Task: estimate the r²SCAN result for a pair made of a substitutional carbon impurity at the sulfur site and a sulfur vacancy in 2H-tungsten disulphide [P6_3/mmc, #194] (2H polytype, at the measured lattice, charge 0, atom: S with 3 W at 2.37 to 2.42 Å, 3.2 Å from the defect).
Answer: ground-state q_Bader(S) -0.68 e and Bader charge difference Δq of S (defective minus pristine crystal) 0.01 e

Q: What does a collision-limit estimate on ωB97M(2)//PBE0-D3(BJ) give for the gas-phase reaction Mo(OMe)6 → Mo(OMe)5 + OMe (remark: not checked against measurements)?
A: The log₁₀ of the upper-bound high-pressure-limit rate coefficient in s⁻¹ at 200 °C is -5.9, the log₁₀ of the upper-bound high-pressure-limit rate coefficient in s⁻¹ at 300 °C is -1.3 and the log₁₀ of the upper-bound high-pressure-limit rate coefficient in s⁻¹ at 400 °C is 1.8.

Task: estimate the unimolecular rate theory on ωB97M-V//PBE0-D3(BJ) result for gaseous WOI4 (10 Pa in a N2 background of 100 Pa) (remark: this method missed its lab check on main-group rates; unsure, as CCSD(T) disagrees).
Answer: log10 of an upper bound on the total one-step unimolecular decomposition rate in s⁻¹ at 100 °C 2.3, log10 of an upper bound on the total one-step unimolecular decomposition rate in s⁻¹ at 200 °C 4.0, log10 of an upper bound on the total one-step unimolecular decomposition rate in s⁻¹ at 300 °C 5.0 and log10 of an upper bound on the total one-step unimolecular decomposition rate in s⁻¹ at 400 °C 5.6

Q: What does transition-state theory on r2SCAN+rVV10 give for (cyclopentadienyl)tris(dimethylamido)hafnium adsorbed on a full inhibitor layer of butyltrihydroxysilane (bound by Si(nBu)(OH)3 + H* → SiC4H11O2* + H2O; 2.8 per nm²), less one molecule per cell, on a-SiO2 with a surface OH coverage of 4.1 per nm² (1.45 nm² periodic slab, gas held at 10 Pa) (remark: not checked against measurements; a better pose may have been missed; one patch of a glass that a learned potential made; the slab has a lower form; with estimated vibrations)?
A: The log10 of the equilibrium fractional coverage of the molecular (non-dissociated) precursor state at 250 °C, ignoring its reactions is -8.2.

Task: estimate the r2SCAN ΔSCF on r2SCAN+rVV10 geometries result for a C atom (bonded to H and 2 C; one of 3 alike) of intact adsorbed pyridine on Si(100)-p(2×2) (clean, buckled dimers) (adsorption density 0.85 nm⁻²) (remark: not checked against measurements; less sure, as electrons probably drifted into a level that the hole pulls down).
Answer: core-level C 1s binding-energy shift (relative to C bonded to H and 2 C in gaseous pyridine, 1.39 and 1.39 Å from its heavy neighbours) -0.20 eV and final-state (screening) part of the C 1s shift (relative to C bonded to H and 2 C in gaseous pyridine, 1.39 and 1.39 Å from its heavy neighbours) -2.14 eV

Q: What does PW6B95-D3(BJ)//ωB97X-D3(BJ) give for an intermediate complex in the ligand exchange TiF4 + AlH(CH3)2 → TiHF3 + Al(CH3)2F in the gas phase (singlet spin state, old bonds retained alongside the new) (remark: not checked against measurements)?
A: The enthalpy relative to the separated reactants at 298 K is -100.4 kJ mol⁻¹.

Q: What does ωB97M-V//ωB97X-D3(BJ) give for the gas-phase dissociative ionization e⁻ + ZnEt2(SMe2) → ZnEt2⁺ + Me2S + 2 e⁻ (remark: not checked against measurements)?
A: The thermochemical threshold Eth(0 K) is 8.48 eV.

Q: What does r2SCAN+rVV10//rev-vdW-DF2 give for Al(CH3CH(CH2)CH3)Cl2 adsorbed on Al/Ir-terminated IrAl(110) (remark: the same calculation in rev-vdW-DF2 missed its lab check on binding energies)?
A: The adsorption free energy in the harmonic approximation at 200 °C and 10 Pa is -0.98 eV, the adsorption free energy in the harmonic approximation at 300 °C and 10 Pa is -0.70 eV and the adsorption free energy in the harmonic approximation at 400 °C and 10 Pa is -0.41 eV.

Task: estimate the RPBE result for Ru4/Cu(111) (adsorbed without reacting with the surface) (remark: the same calculation in r2SCAN+rVV10 missed its lab check; its magnetic state differs between methods).
Answer: energy of the heaped or upright form less the flat-lying form 1.77 eV

Task: estimate the r2SCAN+rVV10 result for the reaction HCl(g) → Cl(surface) + 1/2 H2(g) on Cl-covered Ag(100) at a coverage of 6.0 Cl atoms/nm², starting from the clean surface (surface area of 1.33 nm² per cell) (remark: this method missed its lab check).
Answer: mean ΔE_rxn from zero up to this coverage -1.16 eV

Task: estimate the HSE06 (relaxed in HSE06) result for a substitutional nitrogen impurity (N_O) in an amorphous oxide of In and Ga in the atomic ratio 3:1 (O site, original bond lengths 1.91 Å (Ga) and 2.20, 2.21, 2.33 Å (In), Fermi energy at the CBM, relative to ½N2 and ½O2) (remark: a learned potential made the glass; not checked against measurements, and a related check on crystals missed; one site in one model).
Answer: charged-state formation energy (q = +1) 5.03 eV, charged-state formation energy (q = 0) 4.97 eV and charged-state formation energy (q = -1) 3.65 eV

Task: estimate the DD-PBE0 on HSE06 geometries result for interstitial tungsten in baddeleyite-type hafnium dioxide (charge -3, spin 1/2, about C1 symmetry, nucleus: O with 3 Hf at 2.05 to 2.09 Å, 3.0 Å from the atom with the most spin) (remark: this charge is never the stable one).
Answer: isotropic ¹⁷O hyperfine constant A_iso -39.4 MHz, ¹⁷O axial hyperfine parameter b with A∥ = a + 2b -8.14 MHz, ¹⁷O quadrupolar coupling constant CQ 0.93 MHz and Voronoi atomic spin population ρ 0.089 electrons

Q: What does r2SCAN+rVV10 give for MgO in the B1 (NaCl) phase ((001) film coherently strained to TiN, space group I4/mmm) (remark: not checked against measurements; functionals give different space groups)?
A: The E(strained) − E(stress-free) is 3.1 meV per formula unit, the mean in-plane stress (positive for tension) is 3.1 GPa and the misfit strain um (biaxial, um > 0 for tension) is 0.89 %.

Task: estimate the ωB97M-V//ωB97X-D3(BJ) result for the gas-phase ion-pair process e⁻ + BCl2(O2CH) → BCl2⁺ + O2CH⁻ + e⁻ (remark: not checked against measurements).
Answer: thermochemical threshold Eth(0 K) 9.41 eV

Task: estimate the ωB97M-V/SMD//B3LYP-D4 result for the reaction of aqueous OH⁻ with SiH2(SiH3)-Cl (a cluster model of Si after halogen etching) that breaks the Si-Cl bond (direct mechanism with no adduct intermediate, 3 additional explicit waters, etchant concentration 1 mol/L) (remark: this method missed its lab check; rough, as its top isn't a saddle).
Answer: in vacuo electronic energy contribution to the free energy of activation at 25 °C -57.8 kJ mol⁻¹, implicit solvation contribution to the free energy barrier at 25 °C 36.8 kJ mol⁻¹, ZPE part of the Gibbs barrier (25 °C) 5.8 kJ mol⁻¹, thermal enthalpy contribution to the Gibbs free energy of activation at 25 °C 3.7 kJ mol⁻¹ and −TΔS contribution to ΔG‡ at 25 °C 40.5 kJ mol⁻¹

Q: What does RPBE on r2SCAN+rVV10 geometries give for a shorted capacitor of polar (Pca21) Hf0.5Zr0.5O2 (001) between Ti-ended TiN(111) electrodes (8 cation planes thick, ordered alloy, rock-salt TiN strained to fit the film, abrupt single-domain model, polarization counted from cubic fluorite, polarized from bottom to top, with one O vacancy between cation planes 4 and 5 from the bottom, on a site that is threefold in the bulk, one per 79 Å², neutral cell) (remark: not checked against measurements; the film became distorted at an interface)?
A: The VFE (uncorrected, relative to O2 at 0 K) is 5.81 eV.